First-principles data

[r2SCAN with HSE06 band edges] Ti3W(PO4)6 [R3], O monovacancy, site 9b at 0.02 0.82 0.05, in the growth that favours it most (remark: further charges may be stable): formation energy with Fermi level at valence band top (charge +2) = -3.33 eV, formation energy with Fermi level at valence band top (charge +1) = -0.66 eV, formation energy with Fermi level at valence band top (charge 0) = 2.40 eV